BEEF-vdW run on ZnCu3O4 (Pm-3n, No. 223) finished: density of states within about 0.4 eV of the Fermi level = 0.401 states/eV per atom
DFT (PBEsol) run on La3Ni2O6 (La326) (I4/mmm, No. 139), biaxial ε_∥ = +2.4%, (001) plane (remark: doubtful: two programs disagree under PBEsol) finished: density of states within about 0.4 eV of the Fermi level = 0.670 states/eV per atom